compound & symmetry & case & functional & result \\
\hline
Co$_3$Ni$_2$Ag$_3$ & Cmmm & - & PET-OMat-S (machine-learned potential) & compression modulus 140 GPa \\
MgZrSb$_2$ & P$\bar{3}$m1 & (10$\bar{1}$0) face, thickness t = 10.6 Å & MS-B86bl & near-Fermi-level density of states (DOS, window half-width ≈ 0.2 eV) 0.328 states/eV per atom \\
Tc$_2$P$_3$ & - & (100) film, slab thickness of about 10 Å & LDA & near-Fermi-level density of states (DOS, window half-width ≈ 0.2 eV) 0.513 states/eV per atom \\
Ti$_3$Nb$_2$Ru$_5$ & P4/mmm & (101) face, thickness t = 6.0 Å & r2SCAN & work function φ 4.0 eV \\